Calculations on Mn2RaO4 (Cmmm) with DFT (r2SCAN) yield a density of 6.90 g cm⁻³, an E_compound − E_competing phases of 261 meV per atom and a cohesive energy of 4.87 eV atom⁻¹.